Ba$_{2}$Sc$_{2}$O$_{5}$ [P4/mmm, no. 123]
functional: DFT-HSE06
V/N: 15.7 A^3/atom

In$_{3}$Ga$_{2}$P$_{2}$Sb$_{3}$ [C2, no. 5], ε$_{biax}$ = +1.6% in the (010) plane, all other strains zero
functional: r2SCAN+D3(BJ)
calculated E$_{g}$ (direct): 0.428 eV